Calculated properties

L12 VRh3, +0.8% biaxial strain in the (001) plane
functional: LDA
remark: doubtful: the average over energy may be far from the value at the Fermi level itself, and can even change the other way
near-Fermi-level density of states (DOS, window half-width ≈ 0.2 eV): 0.622 states/eV per atom

LaLuSe3 (Pnma, no. 62)
functional: PBEsol
mean atomic volume: 26.4 Å3/atom

TaW2Pt (Fm-3m, no. 225)
functional: PET-OMat-S (machine-learned potential)
arithmetic mean of the Voigt and Reuss shear moduli: 42.22 GPa
polycrystalline Young's modulus (Hill): 119.6 GPa
elastic stiffness coefficient c11: 241.4 GPa
elastic stiffness coefficient c12: 237.7 GPa
elastic stiffness coefficient c44: 131.8 GPa
VRH Poisson's ratio: 0.417

Mn2FeCoC4 (I-4, no. 82), -1.2% uniaxial strain along [001]
functional: SOGGA
magnetization M: 0.13 Bohr magnetons per atom

SrPd2Pb2 (P4/nmm, no. 129)
functional: HISS
near-Fermi-level density of states (DOS, window half-width ≈ 0.2 eV): 0.429 states/eV per atom

C4H9NO4S (Pc, no. 7)
functional: r2SCAN+D3(BJ)
computed minimum direct band gap: 4.620 eV

La3CuZrS7 (P63, no. 173)
functional: PET-OMat-S (machine-learned potential)
lowest zone-centre optic mode frequency (negative when imaginary): 29.64 cm-1

CoPd3 (R-3m, no. 166)
functional: r2SCAN
near-Fermi-level density of states (DOS, window half-width ≈ 0.2 eV): 0.881 states/eV per atom
average Fermi velocity: 4.087 10⁵ m/s
spin polarization P close to the Fermi level: -59.95 %
largest single-site spin moment (m_max): 2.241 Bohr magnetons
orbital magnetic moment μL of the most magnetic species: 0.119 Bohr magnetons
experiment: CoPd3 (phase not stated): ordered moment 2 μB (for Co, neutron diffraction)

MgYCu2 (P63/mmc, no. 194), at 5 GPa
functional: HSE06
computed bandgap energy: 0.00 eV

Ti4CrFe3 (P4/mmm)
functional: PBEsol+DMFT
max. long-lived d moment (PM state): 0.750 Bohr magnetons
largest instantaneous d-shell magnetic moment: 2.141 Bohr magnetons
mass enhancement m*/m: 1.442

HfTiS2Se2 (P2/m)
functional: vdW-DF2
enthalpy of formation: -1.43 eV/atom

MnCo2Pb (Fm-3m, no. 225)
functional: MACE-MPA-0 (machine-learned potential)
remark: without LO-TO splitting
highest optical phonon frequency at Γ: 191 cm-1

zinc titanium nitride (ZnTiN2) (I-42d, no. 122)
functional: MACE-MPA-0 (machine-learned potential)
mean atomic volume: 12.3 Å3/atom

Sc6Ru4FeCo (P4/mmm), +1% uniaxial strain along [100]
functional: HSE06
remark: doubtful: the cell isn't fully relaxed
magnetization M: 0.26 Bohr magnetons per atom

Cs2Li2HfS4 (C222)
functional: PBEsol
computed minimum direct band gap: 3.330 eV

TiIr2Ge (Fm-3m), on the lattice of FeIr2Ge
functional: r2SCAN
mean distance to the closest neighbouring atom: 2.624 angstrom
Ti-site bond length averaged over the 8 nearest neighbours: 2.624 angstrom